Computed values

According to PBEsol, cubic nickel disilicide (space group Fm-3m) (uniaxial strain ε = +1.5% along [001]) (remark: without LO-TO splitting) has a highest-frequency Γ mode without LO–TO splitting of 336 cm-1.

According to GFN1-xTB (tight binding), CuPt-ordered Ga0.5Al0.5As (remark: without LO-TO splitting) has a highest-frequency Γ mode without LO–TO splitting of 322 cm-1.